Calculated properties

Compound  System  Theory  Remark  Surface deformation energy [eV]  ΔE_def of the adsorbate [eV]  Interaction term of the adsorption energy, with adsorbate and surface in their deformed geometries [eV]  Dispersion component of the adsorption energy from the nonlocal correlation functional [eV]  ΔZPE of adsorption [eV]  Highest harmonic wavenumber of the adsorbate [cm⁻¹]
adsorbed C2H4 on TMS-capped α-cristobalite SiO2(101), 2.4 O-TMS/nm² and 2.4 OH/nm²  coverage 0.61 per nm², intact  r2SCAN+rVV10  one of several forms of this termination  0.03  0.00  -0.36  -0.21  0.04  3222